Crystal & System & Functional & Remark & Area-normalised count of contacts from film zirconium to electrode titanium [per nm²] & Closest Zr(film)···Ti(electrode) contact [Å] & Average Zr(film)–Ti(electrode) bond length [Å] \\
\hline
short-circuited TiN(111)/Hf₀.₅Zr₀.₅O₂(001)/TiN(111) capacitor with a polar Pca2_1 film and Ti-terminated electrodes & 8 cation planes thick, ordered alloy, rock-salt TiN strained to fit the film, abrupt single-domain model, polarization counted from cubic fluorite, with Ru in place of the metal of the electrode's first plane at its top interface, polarized away from the top interface, at the interface that the polarization points toward & r2SCAN+rVV10 & not checked against measurements; the film became distorted at an interface; the film reconstructed here & 13.9 & 2.88 & 3.38 \\